First-principles data

## LiSbTe2 (space group P-421m), (100) surface, 7.3 Å film
HSE results
electron affinity: 4.08 eV

## Ta3CN2(010) surface (space group Amm2), 9.0 Å film
r²SCAN results
surface energy: 3.63 J/m2

## AlGa2SbAs2 (space group Cm)
r²SCAN results
theoretical widest gap near the Fermi level: 0.999 eV
theoretical gap between filled and empty levels: 0.999 eV

## PdPtSTe (space group Pmm2)
GGA-PBEsol results
bulk modulus: 98 GPa

## Ru2GaP (space group P21), (100) surface, 4.8 Å film
LAK results
work function: 4.58 eV

## D03 NiFe3
EAM (force field) results
remark: doubtful: the cell and its end members may not have kept one structure
energy of mixing from Fe and Ni in the Im-3m structure: 51.22 meV/atom

## CoNi3Ag4Cu8 (space group P3m1)
r²SCAN results
volume: 12.9 Å³/atom

## AlInZnO4 (space group Imma)
r²SCAN results
hole mass (harmonic mean over directions): 1.552 m_e